Ga3Ge2RhSc2Y (space group Amm2) by r2SCAN -> Y 4d PDOS per atom integrated over occupied states 2.2, occupied Y 4d band center relative to the Fermi level -3.05 eV, Sc 3d PDOS per atom integrated over occupied states 1.8, occupied Sc 3d band center relative to the Fermi level -2.35 eV, Rh 4d PDOS per atom integrated over occupied states 8.3, occupied Rh 4d band center relative to the Fermi level -3.15 eV
Ca2Sn9Sr (space group P4/mmm) by r2SCAN -> average atomic basin volume of strontium from Bader analysis 18.7 Å^3, average atomic basin volume of calcium from Bader analysis 14.5 Å^3, average atomic basin volume of tin from Bader analysis 31.0 Å^3
NiPd2 (space group I4/mmm) by r2SCAN -> shear modulus G 72.0 GPa, elastic modulus 192 GPa, Poisson's ratio ν 0.33, density 11 g cm⁻³, bulk modulus (K) 188 GPa, universal anisotropy index (5G_V/G_R + K_V/K_R − 6) 0.97
C12H26Cl2N2O2 (space group P-1) by r2SCAN+rVV10 -> N NQCC (absolute value) 1.17 MHz, highest NQR transition frequency for N 1.16 MHz, EFG tensor eigenvalue V_zz for Cl 1.53 ×10²¹ V/m², Cl quadrupolar asymmetry parameter η_Q 0.62, Cl NQCC (absolute value) 3.03 MHz, highest NQR transition frequency for Cl 1.61 MHz
Ag2CaGe2 (space group I4/mmm) by r2SCAN -> nearest-neighbour spacing d(Ge–Ge) 2.39 Å, minimum Ag–Ge interatomic distance 2.65 Å, minimum Ca–Ge interatomic distance 3.28 Å
GaRhTi2 (space group P4/mmm) by r2SCAN -> formation energy from the elements -0.63 eV per atom
MnO6Sb2 (space group P321) by r2SCAN+U -> bulk modulus 159 GPa
RhV (space group Cmmm) by r2SCAN + SOC -> MCA constant 0.072 MJ/m³, magnetic anisotropy energy (MAE) 0.012 meV per magnetic atom